Computed values

Formula & Functional & Remark & Effective work function (EWF) [eV] \\
\hline
crystalline Hf3MoN4 on amorphous Al2O3 with 4.5 O/nm² between them & DFT (r2SCAN) & a learned potential made the glass; this method failed its lab check & 4.567 \\
crystalline Ir$_3$Hf/a-HfO$_2$ stack, interfacial oxygen 7 nm⁻² & DFT (r2SCAN) & a learned potential made the glass; this method failed its lab check & 5.236 \\
LaZn on amorphous HfO2 & DFT (r2SCAN) & a learned potential made the glass; this method failed a lab check: effective work function on HfO₂ & 3.354 \\
Fe$_3$Ga/a-HfO$_2$ stack & DFT (r2SCAN) & a learned potential made the glass; this method failed a lab check: effective work function on HfO₂ & 4.099 \\